LDA predicts that Al6LaMn2Y (space group Fm-3m) has a heat of formation of -0.32 eV atom⁻¹. r²SCAN gives CaZn (space group Pm-3m) a heat of formation of -0.22 eV atom⁻¹. r²SCAN predicts that In2Lu6Zn (space group P-62m) has a heat of formation of -0.34 eV atom⁻¹. rev-vdW-DF2 gives Cl7FeS (space group P1) a heat of formation of -0.60 eV atom⁻¹. vdW-DF2 gives GeIr2SiSr2 (space group P4mm) (remark: doubtful: it includes the strain energy of another functional's geometry) a heat of formation of -0.57 eV atom⁻¹. SOGGA predicts that AsBa2BiCu2 (space group P-6m2) (P-6m2 ordered phase, 50% dissimilar pairs) (remark: doubtful: it includes the strain energy of another functional's geometry) has a heat of formation of -0.61 eV atom⁻¹. TM predicts that AlRu5Ti4 (space group P4/mmm) (remark: doubtful: it includes the strain energy of another functional's geometry) has a heat of formation of -0.77 eV atom⁻¹. N12 gives Ag3AlCu3 (space group R3m) (remark: doubtful: it includes the strain energy of another functional's geometry) a heat of formation of 0.03 eV atom⁻¹. SevenNet-l3i5+D3(BJ) (machine-learned potential) gives Te2O2SeS (space group Pm) (remark: doubtful: it relaxed to a cell whose proportions differ from the given one's by over 8%) a heat of formation of -0.51 eV atom⁻¹. HSE06 predicts that Y2Ni4In3 (space group P-3m1) (remark: doubtful: it includes the strain energy of another functional's geometry) has a heat of formation of -0.40 eV atom⁻¹. HSE06 gives Mg4Sn3 (space group Immm) a heat of formation of -0.10 eV atom⁻¹. r²SCAN predicts that VZr5C6 (space group C2/m) has a heat of formation of -0.91 eV atom⁻¹. PET-OMat-S (machine-learned potential) gives BiCdGaSe (space group R3m) a heat of formation of -0.28 eV atom⁻¹. PET-OMAD-S (machine-learned potential) gives Al2C2Hf3Ta (space group P-3m1) (P-3m1 ordered phase, 0% dissimilar pairs) a heat of formation of -0.68 eV atom⁻¹. HSE06 gives CuLa3S7Ti (space group P6_3) a heat of formation of -1.98 eV atom⁻¹. HSE06 predicts that Li7Sn (space group P-1) has a heat of formation of -0.22 eV atom⁻¹. HSE06 gives BiP2Sc3 (space group P6_3/mmc) (remark: doubtful: it includes the strain energy of another functional's geometry) a heat of formation of -1.41 eV atom⁻¹. HSE06 predicts that Ag3GeMg4 (space group R-3m) (remark: doubtful: it includes the strain energy of another functional's geometry) has a heat of formation of -0.18 eV atom⁻¹. r2SCAN+D3(BJ)-ATM+SOC predicts that Y2ZrCu6 (space group P6/mmm) has a heat of formation of -0.17 eV atom⁻¹. HSE06 gives Al2Mn3Sn (space group Cmmm) (remark: doubtful: it includes the strain energy of another functional's geometry) a heat of formation of 0.13 eV atom⁻¹. OFR2 gives Hf2Ni3CuAl2 (space group P3m1) (remark: doubtful: it includes the strain energy of another functional's geometry) a heat of formation of -0.59 eV atom⁻¹. MACE-MPA-0 (machine-learned potential) predicts that MoSi4Ti2V4W (space group Cm) has a heat of formation of -0.25 eV atom⁻¹. MS-B86bl gives Ag2Nb2SeS5 (space group Cm) (remark: doubtful: it includes the strain energy of another functional's geometry) a heat of formation of -0.55 eV atom⁻¹. rev-vdW-DF2 predicts that MoS2 (space group R-3m) has a heat of formation of -0.78 eV atom⁻¹. Experiment gives MoS2 (2H, P63/mmc) a formation enthalpy of -276.14 kJ/mol, or -0.95401 eV/atom (298 K). r²SCAN gives HfNbS3Te (space group P3m1) (remark: doubtful: it includes the strain energy of another functional's geometry) a heat of formation of -1.20 eV atom⁻¹. PET-OMat-S (machine-learned potential) predicts that Co2IrNb (space group Amm2) has a heat of formation of -0.30 eV atom⁻¹. HSE06+D3(BJ) predicts that Pd3SSe4Te (space group P3m1) (remark: doubtful: it includes the strain energy of another functional's geometry) has a heat of formation of -0.32 eV atom⁻¹. PBEsol gives AgCo2In4Ti4 (space group P2/m) a heat of formation of -0.28 eV atom⁻¹. PBEsol predicts that Al4CuNi (space group P3m1) has a heat of formation of -0.18 eV atom⁻¹. HSE06 gives Al3As4Ga2N (space group R3m) (remark: doubtful: it includes the strain energy of another functional's geometry) a heat of formation of -0.47 eV atom⁻¹. MACE-MPA-0 (machine-learned potential) gives AlCrN2Zr4 (space group P-6m2) a heat of formation of -0.84 eV atom⁻¹. r²SCAN predicts that AuInZr (space group P-43m) has a heat of formation of -0.33 eV atom⁻¹.